{"compound": "Cd3Zn3TeS2Se3", "space_group": "P31m", "method": "DFT-PBE", "elastic modulus C13 [GPa]": 32.16, "elastic modulus C33 [GPa]": 95.37, "elastic modulus C44 [GPa]": 16.88, "Poisson's ratio from the Hill-averaged bulk and shear moduli": 0.327, "polycrystalline longitudinal sound velocity [km s⁻¹]": 3.864, "polycrystalline transverse sound velocity [km s⁻¹]": 1.959}
{"compound": "FeMn2Pt", "space_group": "Pmmm", "method": "DFT-r2SCAN", "remark": "not the ground state", "DOS near E_F (about ±0.2 eV) [states/eV per atom]": 0.880, "Fermi velocity averaged over the Fermi surface [10⁵ m/s]": 2.943, "spin polarization P close to the Fermi level [%]": 18.83, "max. atomic spin moment m_s [Bohr magnetons]": 3.327}
{"compound": "Cs2HfBr3I3", "space_group": "R3m, No. 160", "method": "TPSS", "ΔE_f [eV atom⁻¹]": -1.6}
{"compound": "Ta2MnFe", "space_group": "P4/mmm, No. 123", "method": "MACE-MPA-0 (machine-learned potential)", "Hill shear modulus [GPa]": 99.82, "Hill-averaged Young's modulus [GPa]": 263.3, "elastic modulus C11 [GPa]": 386.0, "elastic modulus C12 [GPa]": 164.2, "elastic modulus C13 [GPa]": 169.6, "elastic modulus C33 [GPa]": 400.4}
{"compound": "3R-MoSe2", "space_group": "R3m", "system": "-1% biaxial strain in the (0001) plane", "method": "GFN1-xTB (tight binding)", "remark": "doubtful: it relaxed to a cell whose proportions differ from the given one's by over 8%", "atomic volume [Å³/atom]": 20}
{"compound": "δ-WN", "space_group": "P-6m2", "system": "+1.6% biaxial strain in the (0001) plane, other dimensions held", "method": "DFT-r2SCAN", "DOS near E_F (about ±0.2 eV) [states/eV per atom]": 0.517, "Fermi velocity averaged over the Fermi surface [10⁵ m/s]": 6.916}
{"compound": "NdGa", "space_group": "Cmcm, No. 63", "system": "-2% isotropic strain within the (010) plane", "method": "PET-OMat-S (machine-learned potential)", "E(ε) − E(0) [meV atom⁻¹]": 5.667, "average in-plane stress (tensile positive) [GPa]": -1.766}
{"compound": "berlinite (aluminium phosphate)", "space_group": "P3_121, No. 152", "system": "under an applied pressure of 10 GPa", "experiment": "AlPO4 (phase not stated) at ambient pressure: optical gap 8.1 eV", "method": "r2SCANh", "computed electronic band gap [eV]": 7.9}
{"compound": "Cd5MnSe2Te4", "space_group": "Cm", "method": "DFT-PBE", "ΔE_f [eV atom⁻¹]": -0.5}
{"compound": "Co3Ni5B4", "space_group": "Amm2, No. 38", "method": "PET-OMat-S (machine-learned potential)", "softest optical mode frequency at q = 0 (negative if unstable) [1/cm]": 135.6}
{"compound": "NaCl-type thorium mononitride", "method": "rVV10", "remark": "without LO-TO splitting", "highest optical phonon frequency at Γ [1/cm]": 346}
{"compound": "GeGa2Sb2Te7", "space_group": "P3m1, No. 156", "method": "rev-vdW-DF2", "ΔE_f [eV atom⁻¹]": -0.1}